Simulation summary

Crystal & Space group & Case & Functional & Result \\
\hline
SiC & P6₃mc, hexagonal & Co hopping between interstitial positions, 4H, +1 charge state, unpaired electrons: 2 & HSE & migration barrier within the (0 0 1) plane 2.21 eV \\
FeNb₄S₈(101̄1) surface & P6₃/mmc, hexagonal & half a layer of Fe termination above 2 S, 2 S and 4 Nb & r²SCAN & vacuum work function 5.47 eV \\